Calculated properties

Compound; Case; Functional; Remark; Result
hydroxyl-terminated α-Al₂O₃(0001), 15.3 bridging OH per nm²; reaction O-H* + Ta(NMe2)5 → O-Ta(NMe2)4* + HNMe2 (first ligand exchange), 1.37 nm² cell; r2SCAN+rVV10; -; "H-N distance at the transition state (a bond that the reaction forms) 1.29 Å; Ta-O distance at the transition state (a bond that the reaction forms) 2.30 Å; O-H distance at the transition state (a bond that the reaction breaks) 1.22 Å; Ta-N distance at the transition state (a bond that the reaction breaks) 2.30 Å; lower bound on the transition state's imaginary frequency 721 cm-1"
low-cristobalite SiO₂(101) with 4.9 single silanol groups per square nanometre; "reaction O-Ta(NMe2)4* + H2O → O-Ta(NMe2)3(OH)* + HNMe2 (co-reactant's ligand exchange; following O-H* + Ta(NMe2)5 → O-Ta(NMe2)4* + HNMe2; the grafted Ta is bonded to one O of the surface), 1.63 nm² cell"; r2SCAN+rVV10; -; "H-N distance at the transition state (a bond that the reaction forms) 1.45 Å; Ta-O distance at the transition state (a bond that the reaction forms) 2.26 Å; O-H distance at the transition state (a bond that the reaction breaks) 1.10 Å; Ta-N distance at the transition state (a bond that the reaction breaks) 2.20 Å; lower bound on the transition state's imaginary frequency 481 cm-1"
(111)-oriented TiN terminated by a full monolayer of NH instead of the next plane of nitrogen; reaction N-H* + Hf(NMe2)4 → N-Hf(NMe2)3* + HNMe2 (Hf(NMe2)4 = tetrakis(dimethylamido)hafnium), 0.93 nm² cell; r2SCAN+rVV10; crowded by its periodic images; "H-N distance at the transition state (a bond that the reaction forms) 1.27 Å; Hf-N distance at the transition state (a bond that the reaction forms) 2.40 Å; N-H distance at the transition state (a bond that the reaction breaks) 1.28 Å; Hf-N distance at the transition state (a bond that the reaction breaks) 2.21 Å; lower bound on the transition state's imaginary frequency 719 cm-1; zero-point correction to the transition-state energy (relative to the separated reactants) 0.00 eV"
β-Si3N4(0001) with 6.0 OH and 6.0 NH per nm²; reaction O-H* + SiMe3(NMe2) → O-SiMe3* + HNMe2 (SiMe3(NMe2) = (dimethylamino)trimethylsilane), 1.50 nm² cell; r2SCAN+rVV10; "the saddle covers only part of the step; the slab has a lower form"; "H-N distance at the transition state (a bond that the reaction forms) 1.01 Å; Si-O distance at the transition state (a bond that the reaction forms) 1.79 Å; O-H distance at the transition state (a bond that the reaction breaks) 2.28 Å; Si-N distance at the transition state (a bond that the reaction breaks) 2.15 Å; lower bound on the transition state's imaginary frequency 55 cm-1; zero-point correction to the transition-state energy (relative to the separated reactants) 0.15 eV"
GaN(0001), with OH on three in four of the top Ga atoms and H2O on the rest; reaction O-H* + Hf(NMe2)4 → O-Hf(NMe2)3* + HNMe2 (first ligand exchange), 1.05 nm² cell; r2SCAN+rVV10; the polar slab has an unscreened field; "H-N distance at the transition state (a bond that the reaction forms) 1.42 Å; Hf-O distance at the transition state (a bond that the reaction forms) 2.28 Å; O-H distance at the transition state (a bond that the reaction breaks) 1.15 Å; Hf-N distance at the transition state (a bond that the reaction breaks) 2.16 Å; lower bound on the transition state's imaginary frequency 884 cm-1"